First-principles data

MgSn3Sr2Zn4 (P-4m2) by r²SCAN => formation energy -0.40 eV per atom
MgRh3Sn2 (Cmmm) by r²SCAN => formation energy -0.54 eV per atom
AgCoLa (C2/m) by r²SCAN => formation energy -0.04 eV per atom
Ag3GaPd4 (I4/mmm) by r²SCAN => formation energy -0.26 eV per atom
CoGe3Pr (I4mm) by r²SCAN => formation energy -0.52 eV per atom
H3NO3S (Pbca) by r2SCAN+rVV10 => formation energy -0.97 eV per atom; vs expt.: formation enthalpy = -675 kJ/mol, or -0.874 eV/atom (298 K)
In4SnS4 (Pa-3) by r2SCAN+rVV10 => formation energy -0.65 eV per atom
BiMoO6Y (P-31c) by r²SCAN => formation energy -2.34 eV per atom